Calculated properties

We ran HSE06 (relaxed in HSE06) on the F_O defect in melt-quenched amorphous InGaZnO4 (quench rate: 3 K/ps) (site: O, original bonds: O–In 2.06 Å, O–In 2.09 Å, O–In 2.10 Å) (remark: a learned potential made the glass; not checked against measurements; one site in one model) and found that its transition level (1+/1-) below Ec is -0.27 eV.
We ran r²SCAN+rVV10 on w-AlN:B with B at 8.33% of cation sites ((0001) film, -1% epitaxial strain, one Al44B4N48 SQS supercell) and found that its average Bader charge of Al is 2.50 e, its average Bader charge of B is 2.20 e and its average Bader charge of N is -2.48 e.
When the gas-phase EI fragmentation pathway GaHI2 + e⁻ → GaHI + I⁺ + 2e⁻ is calculated with PBE0-D3(BJ)//ωB97X-D3(BJ) (remark: not checked against measurements), the 0 K thermochemical threshold energy is 13.39 eV.
When the reaction SiH3(NiPr2) → SiH3* + NiPr2* (SiH3(NiPr2) = (diisopropylamino)silane) at a full inhibitor layer of aniline (bound by aniline → C6H6N* + ½ H2; 2.6 per nm²) on bare Mo(110) (1.54 nm² cell, gas at 10 Pa) is calculated with transition-state theory on rev-vdW-DF2//r²SCAN+rVV10 (remark: not checked against measurements; from a constrained structure, not a true saddle; the final products' energy is unknown; the inhibitors move aside, over an unknown barrier; with estimated vibrations), the base-10 logarithm of the per-site net rate in s⁻¹ at 150 °C, assuming no competing reactions is -52.1, the base-10 logarithm of the per-site net rate in s⁻¹ at 250 °C, assuming no competing reactions is -42.5 and the base-10 logarithm of the per-site net rate in s⁻¹ at 350 °C, assuming no competing reactions is -35.9.
We ran r²SCAN+rVV10 on a freestanding ZrO2 membrane with (100) faces and 6 cation layers, derived from the polar oIII polymorph (Pca2_1) (polar axis c, 1×2 cell, bare, doped with 1 La for Zr and 1 interstitial H per 51 Å² cell, dopants in the second cation layer) (remark: not checked against measurements; includes a move of the H to the surface) and found that its solution energy relative to hexagonal La2O3, H2O and monoclinic ZrO2 is -0.467 eV per La and its E_vac offset change vs. undoped film (dopant-side face − far face) is -1.59 eV.
We ran ωB97M-V//ωB97X-D3(BJ) on the gas-phase dissociation MgCl(OiPr) → MgCl + OiPr (remark: not checked against measurements) and found that its bond dissociation energy (BDE) at 0 K is 4.12 eV.
When the gas-phase dissociation Pd(allyl)(OH) → Pd(OH) + allyl is calculated with ωB97M-V//ωB97X-D3(BJ) (remark: not checked against measurements; unsure, as CCSD(T) disagrees), the bond dissociation energy (BDE) at 0 K is 2.51 eV.
When perovskite-phase SrHfO3 with Nb occupying 1 of the Hf sites and N occupying 1 of the O sites in 8 formula units (lowest in energy of the arrangements tried, cell shape and volume relaxed, space group P1) is calculated with r²SCAN+rVV10 (remark: not checked against measurements), the largest O displacement magnitude u_max from ideal positions is 0.45 Å and the largest N displacement magnitude u_max from ideal positions is 0.31 Å.